First-principles data

Formula; Symmetry; Case; Method; Remark; Result
CrB-type MnB; -; -; GGA-PBEsol; -; "DOS within ~0.4 eV of EF 0.669 states/eV per atom; spin polarisation near the Fermi level 25.64 %; largest atomic spin magnetic moment 1.661 μ_B"
MgPd4Zn2Ga; P4/mmm, No. 123; neutral palladium vacancy, 32-atom cell; r2SCAN+rVV10; -; DOS within ~0.4 eV of EF 0.310 states/eV per atom
θ-Al2Cu; I4/mcm; Ti substituting for Cu, 25% Ti; r²SCAN; -; DOS within ~0.4 eV of EF 0.406 states/eV per atom
Mg2AgGeTe4; I-42m; neutral Ge vacancy, 32-atom cell; GGA-PBEsol; -; DOS within ~0.4 eV of EF 0.241 states/eV per atom
ordered ZrCuGe0.5Si0.5As; P-4m2, No. 115; neutral zirconium vacancy, 32-atom cell; AM05; -; DOS within ~0.4 eV of EF 0.295 states/eV per atom
NiAs-type PtSn; -; substitutional cobalt on the tin site, 1 in 16; r²SCAN; -; "DOS within ~0.4 eV of EF 0.392 states/eV per atom; spin polarisation near the Fermi level -11.03 %; net spin magnetisation per cell 2.515 μ_B; largest atomic spin magnetic moment 2.363 μ_B"
Y3NiZn2; P2/m, No. 10; -; vdW-DF-cx; -; DOS within ~0.4 eV of EF 0.705 states/eV per atom
ordered TiMoS2.5Te1.5; P3m1, No. 156; -; LDA; -; DOS within ~0.4 eV of EF 0.486 states/eV per atom
Pd5PtB4; C2, No. 5; -; r2SCAN+rVV10; -; DOS within ~0.4 eV of EF 0.151 states/eV per atom
BaPd2Ag4; I4/mmm, No. 139; neutral silver vacancy, 28-atom cell; r2SCAN+SOC; -; DOS within ~0.4 eV of EF 0.314 states/eV per atom
RhPd3; Pm-3m, No. 221; neutral rhodium antisite on the palladium site, 32-atom cell; LDA; -; DOS within ~0.4 eV of EF 1.699 states/eV per atom
YPtGa4; P21/m, No. 11; neutral yttrium antisite on the gallium site (5-fold site), 24-atom cell; vdW-DF2; -; DOS within ~0.4 eV of EF 0.333 states/eV per atom
MoSi2-type Ti2Pd; -; substitutional vanadium on the titanium site, 5.56% V; GGA-PBEsol; doubtful: the average over energy may be far from the value at the Fermi level itself, and can even change the other way; DOS within ~0.4 eV of EF 0.819 states/eV per atom
CdI2-type ZrTe2; -; substitutional lithium on the zirconium site, 1 in 9; HSE; -; DOS within ~0.4 eV of EF 0.268 states/eV per atom
Y2ZrP3; I4/mmm, No. 139; neutral zirconium self-interstitial, 30-atom cell; GGA-PBEsol; doubtful: the average over energy may be far from the value at the Fermi level itself, and can even change the other way; DOS within ~0.4 eV of EF 0.331 states/eV per atom
La3YGa4; P4/mmm; -; HSE; -; DOS within ~0.4 eV of EF 0.405 states/eV per atom